{"compound": "Pb₃Zr₂TiO₉", "space_group": "Pm", "system": "+2% biaxial (001) strain at constant perpendicular cell length", "method": "PBEsol", "average nearest-neighbor distance [Å]": 2.054, "shortest center-to-vertex distance in the O coordination polyhedron [Å]": 1.753, "maximum first-shell O–neighbour separation r_max [Å]": 2.330}
{"compound": "NiAs-type molybdenum mononitride", "space_group": "P6₃/mmc", "system": "+1% biaxial (0001) strain at constant perpendicular cell length", "method": "PBEsol", "average nearest-neighbor distance [Å]": 2.172, "shortest center-to-vertex distance in the Mo coordination polyhedron [Å]": 2.172, "maximum first-shell Mo–neighbour separation r_max [Å]": 2.172}
{"compound": "BaSrTi2O6", "space_group": "I4mm", "system": "+5.4% shear strain between [100] and [001]", "method": "PBEsol", "remark": "doubtful: the cells may differ in a second way, such as a distortion that only some of them made, so their differences needn't come from the stated change", "average nearest-neighbor distance [Å]": 2.046, "shortest center-to-vertex distance in the Ba coordination polyhedron [Å]": 2.724, "maximum first-shell Ba–neighbour separation r_max [Å]": 2.920}
{"compound": "Mo2Ir", "space_group": "Fm-3m", "system": "on the lattice of Mo2Co", "method": "LDA", "average nearest-neighbor distance [Å]": 2.439, "mean bond length between the Ir site and its 8 nearest neighbours [Å]": 2.439}
{"compound": "HfSn₂GeO₈", "space_group": "P2/m", "system": "cell parameters taken from HfTi₂GeO₈", "method": "PBE", "average nearest-neighbor distance [Å]": 1.963, "mean bond length between the Sn site and its 6 nearest neighbours [Å]": 2.027}
{"compound": "MoGe2", "space_group": "Pnma", "system": "+3% biaxial strain in the (001) plane, other dimensions held", "method": "PBEsol", "average nearest-neighbor distance [Å]": 2.625, "shortest center-to-vertex distance in the Mo coordination polyhedron [Å]": 2.584, "maximum first-shell Mo–neighbour separation r_max [Å]": 2.869}
{"compound": "C (carbon)", "system": "two-dimensional (2D) nanosheet, strained +0.8% along both in-plane axes", "method": "r2SCAN", "average nearest-neighbor distance [Å]": 1.430, "thickness between the outermost atoms [Å]": 0.000, "shortest center-to-vertex distance in the C coordination polyhedron [Å]": 1.430, "maximum first-shell C–neighbour separation r_max [Å]": 1.430}
{"compound": "Sn₂Cd₂SSe₃", "space_group": "Pm", "system": "cell parameters taken from Sn₂Ge₂SSe₃", "method": "rev-vdW-DF2", "average nearest-neighbor distance [Å]": 2.729, "mean bond length between the Cd site and its 3 nearest neighbours [Å]": 2.757}
{"compound": "cubic cadmium hafnate", "method": "r2SCAN", "remark": "doubtful", "average nearest-neighbor distance [Å]": 2.197, "mean bond length between the Hf site and its 6 nearest neighbours [Å]": 2.029}
{"compound": "ScAuSn", "space_group": "F4̄3m", "system": "cell parameters taken from LuAuSn", "method": "r2SCAN", "average nearest-neighbor distance [Å]": 2.862, "mean bond length between the Sc site and its 4 nearest neighbours [Å]": 2.862}
{"compound": "ZnZr2NiIn", "space_group": "Cmmm", "system": "on the lattice of LiZr2NiIn", "method": "PBE", "average nearest-neighbor distance [Å]": 2.632, "mean bond length between the Zn site and its 9 nearest neighbours [Å]": 2.840}
{"compound": "WMo₃S₈", "space_group": "Pmm2", "system": "+2.4% biaxial (010) strain at constant perpendicular cell length", "method": "PBE+D3(BJ)", "average nearest-neighbor distance [Å]": 2.417, "shortest center-to-vertex distance in the W coordination polyhedron [Å]": 2.414, "maximum first-shell W–neighbour separation r_max [Å]": 2.421}
{"compound": "Sc₃Al₂N₅", "space_group": "R3̄m", "system": "+2% biaxial (112̄0) strain at constant perpendicular cell length", "method": "PBE", "average nearest-neighbor distance [Å]": 2.185, "shortest center-to-vertex distance in the Sc coordination polyhedron [Å]": 2.243, "maximum first-shell Sc–neighbour separation r_max [Å]": 2.256}
{"compound": "SbSI (antimony sulfide iodide)", "space_group": "Pnma", "system": "+2% biaxial (001) strain at constant perpendicular cell length", "method": "PBE+D3(BJ)", "average nearest-neighbor distance [Å]": 2.707, "shortest center-to-vertex distance in the Sb coordination polyhedron [Å]": 2.498, "maximum first-shell Sb–neighbour separation r_max [Å]": 2.708}
{"compound": "ZrMoSeSTe₂", "space_group": "P3m1", "system": "cell parameters taken from WMoSeSTe₂", "method": "rev-vdW-DF2", "average nearest-neighbor distance [Å]": 2.633, "mean bond length between the Zr site and its 6 nearest neighbours [Å]": 2.790}
{"compound": "1T-SnSe2", "space_group": "P-3m1", "system": "+3.6% shear strain between [1-100] and [0001]", "method": "r2SCAN+D3(BJ)", "average nearest-neighbor distance [Å]": 2.708, "shortest center-to-vertex distance in the Sn coordination polyhedron [Å]": 2.708, "maximum first-shell Sn–neighbour separation r_max [Å]": 2.721}